{"compound": "H_O point defect in a-HfO2 sandwiched by Ru(0001) contacts", "system": "9.0 Å from the electrode's outer plane at interface 1, in the amorphous HfO2, at a site bonded to 3 Hf, 10.5×10¹³ per cm²", "method": "r2SCAN", "remark": "one site in one model; includes another atom's leaving its site; another charge is nearly as low", "defect charge q for the Fermi level at that of the electrode [e]": 3, "change in the electrode's Bader electron count caused by the defect": 1.15, "atoms-in-molecules (AIM) net charge on the hydrogen atom [e]": 0.61, "shortest interatomic distance from the H atom to a bonded neighbor, O [Å]": 0.990}